First-principles data

Crystal & Space group & Case & Method & Remark & Result \\
\hline
wurtzite AlN with Sc on 33.3% of the cation sites & - & (0001) film at +2% biaxial strain, one quasi-random Al32Sc16N48 cell, single domain & DFT (r2SCAN) & not checked against measurements & stiffness matrix element C11 295 GPa; stiffness matrix element C12 135 GPa; stiffness matrix element C13 128 GPa; stiffness matrix element C33 166 GPa; stiffness matrix element C44 117 GPa \\
HfO2(-111) (monoclinic, hydroxylated, 2.3 terminal OH nm⁻² + 2.3 bridging OH nm⁻²) & - & surface Hf atom (bonded to 6 O, and to Cl of the adsorbate; 1.6 Å below the adsorbate-free surface's top heavy atom; one of 3 alike) beside reacted Si2Cl6 (split into Cl5Si2 (on Hf and O) and Cl (on Hf)), coverage 0.76 per nm² & r2SCAN ΔSCF on r2SCAN+rVV10 geometries & its lab check passed, but had no case like this; other products may be lower; less sure for a transition metal in a compound & Hf 4f7/2 BE shift from the substrate signal 0.19 eV; ΔBE_initial(Hf 4f7/2) vs. substrate peak 0.14 eV; Hf 4f7/2 core-level shift from the substrate line (final-state part only) 0.05 eV \\
CH3C(CH)CH2 adsorbed on Al/Ni-terminated NiAl(110) & - & - & rev-vdW-DF2 & - & q_Bader(ads) -1.38 e; work function shift on adsorption at 1 adsorbate per 0.94 nm² -0.64 eV; highest unscaled harmonic adsorbate frequency ω_max 3020 cm⁻¹ \\
amorphous SiOₓ with x = 1.5 (modelled as Si44O66) & - & reaction Si-Si + H2O → Si-OH + H-Si of one molecule with one Si-Si bond, at one 2.31 Å bond picked as typical, with the attacked Si bonded to 1 O and 3 Si, and the leaving Si to 3 O and 1 Si at angles of 105°, 111° and 116° to the bond & r2SCAN on r2SCAN+rVV10 geometries & barely checked against measurements; the glass is a bond-switching model; other bonds change too; probably about 0.2 eV too low, to judge by coupled cluster on molecules & energy of the transition state with respect to the separated reactants (free molecule and glass) 2.04 eV; barrier height from the molecule's lowest-energy configuration adjacent to the bond 2.48 eV \\
the reaction Al(CH3CH(CH2)CH3)(CH3)* → Al(CH3CH(CH2)CH3)* + CH3* on Al-terminated Al3Ti(110) & - & - & optB88-vdW//rev-vdW-DF2 & the same calculation in rev-vdW-DF2 missed its lab check; no saddle, as the path falls straight to the products & ΔE_max of the proposed path vs. adsorbed reactant 0.07 eV \\
gas-phase EI fragmentation CrS3 + e⁻ → [CrS2]⁺ (rearrangement ion) + S + 2e⁻ & - & - & r2SCAN-D4//ωB97X-D3(BJ) & not checked against measurements & E_th (thermochemical, 0 K) 10.69 eV \\
bare (111)-oriented iridium surface & - & Cl atom (bonded to Hf, and to Ir of the surface; one of 3 alike) of intact adsorbed HfCl4, coverage 0.98 per nm² & r2SCAN ΔSCF on r2SCAN+rVV10 geometries & its lab check passed, but had no case like this & Fermi-referenced Cl 2p3/2 XPS binding energy calibrated to a single measured peak 198.34 eV \\
symmetrical tilt grain boundary (30-31)[1-210] in hcp ruthenium & - & - & DFT-PBEsol & the same calculation in r2SCAN missed its lab check; a lower structure may exist; may depend on the cell's size & grain-boundary energy, γ_GB 1.833 J m⁻² \\
gaseous Mo(MeCp)(NO) & - & name: (methylcyclopentadienyl)(nitrosyl)molybdenum & B2GP-PLYP-D3(BJ)//ωB97X-D3(BJ) & not checked against measurements; a ground state's spin is unsure; spin-contaminated & first vertical ionization energy 6.43 eV; adiabatic IP 6.23 eV; EA_vert 1.08 eV; AEA 1.38 eV \\
the aqueous cleavage of the Si-Cl bond of SiH2(SiH3)-Cl (a cluster model of silicon after a halogen's etch) by water & - & 3 further explicit waters, in pure water, associative path & LC-ωPBE-D3(BJ)/SMD//B3LYP-D4 & this method missed its lab check & Gibbs energy change ΔG for forming the prereaction complex from the separated reactants at 25 °C 20.5 kJ mol⁻¹; ΔG(separated reactants → intermediate adduct) at 25 °C 18.2 kJ mol⁻¹; relative Gibbs energy of TS2 at 25 °C (Si-Cl cleavage and 2 H transfers, separated reactants set to zero) 21.3 kJ mol⁻¹; Gibbs free energy of the product complex relative to the separated reactants at 25 °C 4.3 kJ mol⁻¹ \\
an intermediate of the gas-phase ligand exchange Nb(CH3)3Cl2 + AlH3 → NbH(CH3)3Cl + AlH2Cl & - & singlet, with both the old and the new bonds & PW6B95-D3(BJ)//ωB97X-D3(BJ) & not checked against measurements & enthalpy relative to the separated reactants at 298 K -108.7 kJ mol⁻¹ \\
0°-aligned ZrS2-on-GaSe heterobilayer in the AbbA CaB registry & - & sites lettered from the bottom, anions in capitals, strained to a common lattice & optB86b-vdW & not checked against measurements & VBM relative to the vacuum level above -5.960 eV; CB edge position vs. top vacuum level -5.387 eV \\
hydrogen-passivated silicon (001) surface with 2×1 periodicity & - & reaction Si3H8(g) + H* → Si2H5* + SiH4(g) (exchange with a surface group; the molecule's Si atom gives one of its own H atoms to the leaving group, and takes the surface's) at a surface Si atom, 2.36 nm² cell & ωB97M-V//r2SCAN+rVV10 & not checked against measurements & adsorption energy before reaction, E(adsorbed) − E(separated) -0.61 eV; reaction energy after desorption of the gaseous product, relative to the separated reactants -0.46 eV; pre-desorption reaction energy, from separated reactants to adsorbed products -0.70 eV; energy of desorption of the gaseous product 0.23 eV \\
Si0.5Ge0.5(100)-(2×1) surface, each dimer atom capped by one H & - & etch step Cl2(g) → Cl (on a further Si) + Cl (on a further Si), with the surface's Ge-Si and Ge-Si parted (the first reaction of Cl2 near the Ge-Ge back bond of (*Ge)2(*SiH)GeH), 1.22 nm² cell & rev-vdW-DF2//r2SCAN+rVV10 & r2SCAN+rVV10 missed its lab check on barriers; a lower path may exist; another bond may react more easily; its electronic state is in doubt; one random arrangement of the alloy; the path was followed in a higher electronic state & overall barrier (largest rise from any state to a later one) 0.53 eV \\
layered hexagonal ZnO doped with 16.7 cat% Sr, held flat & - & stress-free, one quasi-random Zn40Sr8O48 cell & DFT-PBEsol & not checked against measurements & a 3.521 Å; c lattice parameter 4.683 Å \\
C (carbon) & No. 227 & (111) intrinsic stacking fault, under 3% tensile strain along the plane's normal, counting the work against that constant stress, repeated every 49 Å & DFT (r2SCAN) & not checked against measurements; a shift away from the gap comes only from the repetition & calculated narrowing of the energy gap E_g 0.003 eV; valence band maximum relative to that of the perfect crystal 0.037 eV; CBM shift relative to the perfect crystal 0.035 eV \\
HNCO on the (101) face of low-cristobalite SiO2 bearing 4.9 single silanol groups per nm² & - & coverage 0.61 per nm², reacted: CH2NO2 (with OH from the surface, on Si) & rev-vdW-DF2//r2SCAN+rVV10 & the same calculation in r2SCAN+rVV10 missed its lab check; other products may be lower & E_ads for reactive adsorption from the gas phase (negative if exothermic) -0.49 eV \\
CH3NH* dissociation to CH2NH* + H* on the NiSi(111) surface exposing both Ni and Si & - & - & rev-vdW-DF2 & the barrier may be too low, as DFT didn't follow the whole path & r(C···H) of the scissile bond in the transition structure 1.85 Å; absolute value of the transition-state imaginary frequency, frozen slab 390 cm⁻¹; q_Bader(ads) at the TS -0.81 e; zero-point energy correction to the forward activation energy -0.12 eV \\
interstitial O in a stack with an a-ZrO2 dielectric, TiN(001) top and bottom electrodes and 5.2 extra O per nm² & - & 1.9 Å from the electrode's outer plane at interface 1, 8.6×10¹³ per cm² & DFT-PBEsol & one site in one model; not checked against measurements & E_form (E_F = electrode Fermi level, μ referenced to molecular O2) -1.02 eV \\
wurtzite Al0.67Sc0.33N containing 2.08 at.% yttrium relative to total cations & - & stress-free, one quasi-random Al31Sc16YN48 cell, single domain & DFT (LDA) & the same calculation in r2SCAN+rVV10 missed its lab check & piezoelectric charge coefficient (d33) 35.5 pm/V; piezoelectric charge coefficient (d31) -12.6 pm/V; piezoelectric charge coefficient (d15) -2.7 pm/V; film piezoelectric modulus d33,f under substrate clamping, along c 15.85 pm/V \\
Gd- and Ta-codoped o-HfO2 (Pca2₁), Gd at 12.5% and Ta at 12.5% of the cation sublattice & - & stress-free, one quasi-random Hf24Gd4Ta4O64 cell, uniform polarization reversal through the tetragonal structure & DFT (LDA) & the same calculation in r2SCAN+rVV10 missed its lab check; real films switch at far lower fields & intrinsic coercive field for forward switching, from the steepest slope of the energy path 12.3 MV/cm; intrinsic coercive field from the maximum slope of the switching path, backward 13.8 MV/cm \\
amorphous In-Zn oxide (In:Zn = 1:5) & - & Zn atom (bonded to 4 O; 3.89 Å from the defect) at an O vacancy holding one H (charge +1; as H on metal; the missing O was bonded to 4 Zn; nearest metals Zn at 2.0 Å, Zn at 2.1 Å, Zn at 2.2 Å, Zn at 2.6 Å and Zn at 3.6 Å) & HSE06 on r2SCAN geometries & such values missed their lab check; a learned potential made the glass; includes a lasting rearrangement of the glass & C_Q (e²qQ/h) of ⁶⁷Zn -25.2 MHz \\
MoN (molybdenum mononitride) & No. 62 & solute Ag atoms, rich limits set by the pure elements or spontaneous vacancies, ignoring other compounds & RPBE on r2SCAN geometries & the same calculation in r2SCAN missed its lab check; the perfect host can distort, which makes this less sure; this route is in doubt & equilibrium activation energy for diffusion by the Mo vacancy mechanism, relative to its most stable site (Mo-rich limit) 2.83 eV; equilibrium activation energy Q for diffusion via Mo vacancies in the N-rich limit, measured from its lowest-energy site 2.39 eV \\
non-crystalline In–Ga–Zn oxide with [In]:[Ga]:[Zn] = 2:1:2 & - & O atom (bonded to 1 In, 1 Ga and 2 Zn; to 1 In and 2 Zn without the defect; 2.62 Å from the defect) at an O vacancy holding two H (charge 0; as two H on metals; the missing O was bonded to 2 In and 2 Zn; nearest metals In at 2.2 Å, In at 2.2 Å, Zn at 2.6 Å, Zn at 3.1 Å and In at 3.7 Å) & DFT (r2SCAN) & such values missed their lab check; a learned potential made the glass; the sign means little, as η is near 1 & ¹⁷O C_Q -1.43 MHz; electric-field-gradient (EFG) asymmetry η 1 \\